First-principles data

compound	space group	case	method	remark	result
dissociation of gaseous PCl2(NCO) into PCl2 and NCO	-	-	r2SCAN-D4//ωB97X-D3(BJ)	not checked against measurements	BDE at 0 K 3.42 eV
reaction Mo(N(CH3)2)3(NH2)* → Mo(HN(CH3)2)(N(CH3)2)2(NH)* on Mo/N-terminated β-Mo2N(001)	-	-	harmonic transition-state theory on r2SCAN+rVV10//rev-vdW-DF2	the same calculation in rev-vdW-DF2 missed its lab check on barriers; may include the slab's own magnetism	log10 k_fwd (s⁻¹) at 200 °C 2.0; log10 k_fwd (s⁻¹) at 300 °C 3.9; log10 k_fwd (s⁻¹) at 400 °C 5.2; log10(k_−1/s⁻¹), reverse step, T = 300 °C 4.0
Sn at the coincidence boundary between Cu (111) and Ti (0001)	-	energetically most stable site, one solute per 0.66 nm², matched 4:3 in surface cells, 30° rotated, Ti at -0.6% and -0.6% strain	r2SCAN meta-GGA	an idealized interface, with no sites tried inside the Ti	solute-to-nearest-Cu distance for the Sn solute 2.52 angstrom; solute-to-nearest-Ti distance for the Sn solute 2.72 angstrom; Hirshfeld-partitioned magnetic moment of solute Sn 0.00 μ_B; Voronoi cell volume of the Sn solute 14.0 Å³
reaction 1/2 [RhCl3]2(g) + 3/2 SiH4(g) → Rh(s) + 3/2 SiCl2(g) + 3 H2(g)	-	-	RPBE//rev-vdW-DF2	this method missed its lab check, putting depositions too far uphill	reaction energy without zero-point or thermal corrections -1.72 eV; reaction free energy ΔG(T = 200 °C, p_i = 1 bar for each gas) -3.35 eV; reaction free energy ΔG(T = 300 °C, p_i = 1 bar for each gas) -3.65 eV; reaction free energy ΔG(T = 400 °C, p_i = 1 bar for each gas) -3.96 eV
a 5-atom Ir cluster on graphene	-	unreacted with the surface	r2SCAN+rVV10	this method missed its lab check; the flat form isn't level	energy of the heaped or upright form less the flat-lying form -1.34 eV
amorphous In-Zn mixed oxide with a molar In-to-Zn ratio of 1:3	-	O atom (neighbours Zn at 1.93 Å (which has 4 O), Zn at 2.02 Å (4 O), Zn at 2.04 Å (4 O), Zn at 2.20 Å (4 O); H at 2.30 Å; 2.3 Å from the defect) with the most spin in its sphere at an O vacancy holding two H (charge +1; as two H on metals; the missing O was bonded to 4 Zn; nearest metals Zn at 1.7 Å, Zn at 2.0 Å, Zn at 2.5 Å, Zn at 3.2 Å and Zn at 3.5 Å)	LAK on r2SCAN geometries	a learned potential made the glass; the structure isn't a minimum in HSE06; this form is never the stable one in HSE06	isotropic hyperfine interaction constant of the ¹⁷O nucleus -43.0 MHz; smallest-magnitude ¹⁷O A-tensor principal component -10.0 MHz; intermediate-magnitude principal value of the ¹⁷O hyperfine tensor -11.0 MHz; principal ¹⁷O HFCC (largest in magnitude) -109 MHz
clean (110) facet of Mo	-	reaction Ru(tmm)(CO)3 → Ru(tmm)(CO)2* + CO* (Ru(tmm)(CO)3 = tricarbonyl(trimethylenemethane)ruthenium) at a full inhibitor layer of butanethiol (bound by BuSH → C4H9S* + ½ H2; 5.9 per nm²), 1.54 nm² supercell, gas pressure 10 Pa	transition-state theory on r2SCAN+rVV10	not checked against measurements; from a constrained structure, not a true saddle; the inhibitors move aside, over an unknown barrier; with estimated vibrations	Arrhenius E_a of the reaction from the adsorbed state at 250 °C 3.03 eV; log10 of the forward prefactor in s⁻¹ at 250 °C, with the adsorbed state as the initial state 10.8; log10 of the rate constant from the adsorbed state in s⁻¹ at 250 °C -18.4; log10 of the reaction probability per surface collision at 250 °C -33.3
hydrogenated amorphous silicon, with 10% H (modelled as H12Si108)	-	reaction Si-Si + HF → Si-F + H-Si of one molecule with one Si-Si bond, at one 2.36 Å bond picked as typical, with the attacked Si bonded to 4 Si, and the leaving Si to 4 Si at angles of 88°, 102° and 111° to the bond	r2SCAN on r2SCAN+rVV10 geometries	barely checked against measurements; a learned potential made the glass; some cells of the glass have a lower form; probably about 0.2 eV too low, to judge by coupled cluster on molecules; the highest of 2 saddles	transition-state energy relative to the gas-phase molecule and pristine glass 1.76 eV
a free-standing (001) film of 6 cation layers cut from polar orthorhombic (Pca21) Hf0.5Zr0.5O2	-	polar axis c, Hf and Zr in alternate planes, with 2 HF taken up on each face per 26 Å² cell, faces named by its polarization as cut	PBEsol on r2SCAN+rVV10 geometries	not checked against measurements; the film left that phase as it relaxed, and what it became depends on the search; rough, as the bare film leaves this phase	ΔE_ads per HF vs. the bare slab (exothermic if negative) -2.122 eV
zinc-blende-type GaN alloyed with Ca and Zr at cation fractions of 16.7% and 16.7%, respectively	-	fully relaxed, single Ga32Ca8Zr8N48 SQS	r2SCAN+rVV10	-	V per cation 25.82 Å³
gas-phase ion-pair dissociation e⁻ + SeO2F → SeOF⁺ + O⁻ + e⁻	-	-	r2SCAN-D4//ωB97X-D3(BJ)	not checked against measurements	reaction threshold energy from thermochemistry at 0 K 11.18 eV
a-InGaZnO4 cooled at a rate of 3 × 10¹² K/s	-	O atom (bonded to 1 In, 1 Ga and 1 Zn; 3.66 Å from the defect) at an O vacancy holding one H (charge +1; as H on metal; the missing O was bonded to 2 In, 1 Ga and 1 Zn; nearest metals Ga at 1.6 Å, Zn at 2.0 Å, In at 2.2 Å, In at 2.6 Å and Zn at 3.3 Å)	r2SCAN meta-GGA	such values missed their lab check; a learned potential made the glass; the sign means little, as η is near 1	C_Q (e²qQ/h) of ¹⁷O 3.55 MHz; η_Q 0.92
pristine α-Al2O3(0001)	-	ordered monolayer of the phosphonic acid C6H7O3P (R-PO(OH)2 → RPO3H* + H*, R = phenyl, H* on a surface anion), Γ = 5.11 molecules nm⁻², 2/cell	r2SCAN+rVV10 on rev-vdW-DF2 geometries	this kind of calculation missed its lab check; such changes were mostly too negative; protons moved, so the layer isn't quite the equation's product; includes a rearrangement of the surface	WF shift vs. uncoated substrate (flat-band vacuum-level step) -0.48 eV
amorphous Ga-Zn mixed oxide with a molar Ga-to-Zn ratio of 1:2	-	O atom (bonded to 1 Ga and 3 Zn; 3.92 Å from the defect) at an O vacancy holding two H (charge +2; as one H on metal and a hydroxyl; the missing O was bonded to 1 Ga and 3 Zn; nearest metals Ga at 1.9 Å, Zn at 1.9 Å, Zn at 2.1 Å, Zn at 2.8 Å and Zn at 3.3 Å)	r2SCAN meta-GGA	such values missed their lab check; a learned potential made the glass	C_Q (e²qQ/h) of ¹⁷O 3.00 MHz; η_Q 0.59
niobium nitride (Nb2N)	P-31m, trigonal	vacancy-mediated molybdenum diffusion, on the Nb sublattice, in a pair with one Nb vacancy	HSE06 on r2SCAN geometries	not checked against measurements; a lower path may be missing; a hybrid on so coarse a k-mesh is unreliable in a metal; activation energies built on it missed their lab check	migration barrier within the (001) plane 3.29 eV; highest saddle-point energy for solute jumps, relative to the most stable solute–vacancy pair 3.29 eV
SiH2I2 adsorbed on CsCl-type RuSi(110) with Ru/Si termination	-	-	detailed balance with unit sticking on rev-vdW-DF2	this method missed its lab check on binding energies	base-10 logarithm of the desorption rate constant in s⁻¹ at 200 °C -2.8; base-10 logarithm of the desorption rate constant in s⁻¹ at 300 °C 0.6; base-10 logarithm of the desorption rate constant in s⁻¹ at 400 °C 3.0
otherwise Br-covered Si(001) with a (2×1) reconstruction	-	reaction Si2H6(g) → Si2H5* + H* (dissociative adsorption) at the two atoms of one dimer (bare Si and bare Si), 2.36 nm² surface cell	r2SCAN+rVV10	-	zero-point vibrational contribution to the activation energy out of the adsorbed precursor state -0.02 eV; difference in zero-point energy between the transition state and the separated reactants 0.02 eV; ZPE correction to the adsorption energy of the unreacted adsorbed state 0.04 eV; zero-point vibrational energy (ZPVE) correction to the reaction energy of the product relative to the separated reactants 0.07 eV
gas-phase dissociative electron attachment e⁻ + WO2Me2 → WO2Me⁻ + CH3	-	-	B2GP-PLYP-D3(BJ)//ωB97X-D3(BJ)	not checked against measurements	reaction threshold energy from thermochemistry at 0 K 1.70 eV
amorphous HfO2 with 6.7 OH per nm²	-	dimethylbis(methylcyclopentadienyl)hafnium adsorbed on a full inhibitor layer of aniline (bound by aniline + OH* → C6H6N* + H2O; 4.2 per nm²), less one molecule per cell,, 1.19 nm² cell	r2SCAN+rVV10	not checked against measurements; one patch of a glass that a learned potential made	molecular ΔE_ads (negative for binding) -0.84 eV
alpha-quartz SiO2	P3_221, trigonal	copper-on-silicon substitution (Cu_Si), spin state with total moment 2 μB for defect charge -1 and 1 μB for defect charge -2	HSE06 hybrid DFT	-	total mass-weighted distortion ΔQ (-1/-2) 2.43 amu^½ Å; largest atom displacement on changing charge state, -1/-2 0.25 angstrom
amorphous RuO2 film on Ru(0001) bearing 3.8 OH/nm² (model of the native oxide on Ru)	-	tricarbonyl(trimethylenemethane)ruthenium adsorbed on a full inhibitor layer of aniline (bound by aniline + OH* → C6H6N* + H2O; 3.8 per nm²), less one molecule per cell,, 1.57 nm² supercell	transition-state theory on r2SCAN+rVV10	not checked against measurements; one patch of a glass that a learned potential made; with estimated vibrations	activation energy for molecular desorption from the Arrhenius equation at 250 °C 0.80 eV; log10 of the attempt frequency for molecular desorption in s⁻¹ at 250 °C 17.6; log10[k_des,mol (s⁻¹)] at 150 °C 7.9; log10[k_des,mol (s⁻¹)] at 250 °C 9.8; log10[k_des,mol (s⁻¹)] at 350 °C 11.0
amorphous gallium zinc oxide (Ga:Zn = 1:1 in atomic ratio) with interstitial oxygen	-	peroxide site, distances for charge 0: r(Zn–O_a) = 1.96, 1.98 Å, r(Ga–O_b) = 1.91 Å, r(Zn–O_b) = 2.17 Å, E_C − E_F = 0, ref. ½O2	HSE06 hybrid DFT	a learned potential made the glass; not checked against measurements, and a related check on crystals missed; one site in one model	formation energy at charge 0 0.94 eV; formation energy at charge -2 -1.67 eV
tungsten silicide (WSi2)	I4/mmm, tetragonal	C atoms randomly occupying interstitial sites, concentration of 3.2 per 100 host sites, no thermal vibrations, isotropic average	PBEsol + Kubo-Greenwood	not checked against measurements; the extrapolation to zero broadening is over 20% unsure; the cells have too few levels near the Fermi level for a sure extrapolation; the host has few or slow carriers, so it may be off severalfold; the interstitials may not be on their most stable site; another site could change it twofold or more	residual resistivity ρ_0 108 micro-ohm cm; residual resistivity per unit defect concentration 34 μΩ cm per % of sites
reaction Ru(dmpd)* → Ru(CH3C(CH)CHC(CH2)CH3)* + H* on Ru(0001)	-	dmpd: 2,4-dimethylpentadienyl	harmonic transition-state theory on rev-vdW-DF2	this method missed its lab check on barriers	log10 k_fwd (s⁻¹) at 200 °C 10.2; log10 k_fwd (s⁻¹) at 300 °C 10.7; log10 k_fwd (s⁻¹) at 400 °C 11.1; log10 k_b (s⁻¹ per site, unit coverages) at 300 °C 6.5